DFT results

formula; system; theory; remark; removal energy of the most easily removed site found, with surface species providing any ligands [eV]
hydroxylated monoclinic ZrO2(001), with 7.5 bridging OH per nm², after replacing 7.5 OH per nm² by Br; removal of one surface atom as ZrBr4(g), 1.07 nm² cell; rev-vdW-DF2//r²SCAN+rVV10; "not checked against measurements; an upper bound"; 3.58